DFT results

LAK on r2SCAN geometries predicts that an O atom (bonded to 1 In and 2 Ga; 3.40 Å from the defect) at interstitial H (charge +1; as a hydroxyl; nearest metals Ga at 2.3 Å, Ga at 2.6 Å, In at 2.7 Å, Ga at 2.9 Å and Ga at 3.1 Å) in underdense amorphous InGaZnO4 of density 4.75 g/cm³ (remark: such values missed their lab check; a learned potential made the glass; includes a lasting rearrangement of the glass) has a ¹⁷O quadrupole coupling constant (C_Q) of 5.76 MHz.

r2SCAN+rVV10 gives a freestanding (100)-oriented monoclinic HfO2 (P21/c) thin film with a thickness of 6 cation layers (1 O per face in a 27 Å² surface unit cell, each replaced with 2 F) (remark: the same calculation in HSE06 missed its lab check; the k-mesh can miss a band edge) an IE from the bulk valence band edge (two-face mean) of 9.11 eV.

HSE06 hybrid DFT gives a Re-on-Si substitution in alpha-quartz silicon dioxide [P3221, No. 154] (most stable configuration of each charge state) (remark: the supercell may bias an open shell's anisotropy; not checked against measurements) a slope of the defect formation energy versus biaxial strain in the (001) plane (tensile positive) for charge state 0 of -11 meV/%, a strain derivative of the defect formation energy for uniaxial stress along [100] (tensile strain positive), charge state 0, minimum over defect orientations of -29 meV/% and a strain sensitivity of the defect formation energy under [100] uniaxial tensile stress, signed maximum over orientations (q = 0) of 9 meV/%.

harmonic transition-state theory on r2SCAN+rVV10//rev-vdW-DF2 predicts that CH3CH2CH2C(a) → CH3CH2CHC(a) + H(a) on the Ru(10-11) facet (remark: the same calculation in rev-vdW-DF2 missed its lab check on barriers) has a lg(k_fwd/s⁻¹) at 200 °C of 8.6, a lg(k_fwd/s⁻¹) at 300 °C of 9.4, a lg(k_fwd/s⁻¹) at 400 °C of 10.0 and a 300 °C reverse rate constant per site at unit coverages, log10(k/s⁻¹) of 7.3.

ωB97M-V//ωB97X-D3(BJ) gives the gas-phase dissociation InMe(vinyl)⁻ → InMe + C2H3⁻ (remark: not checked against measurements) an energy of dissociation at 0 K of 2.15 eV.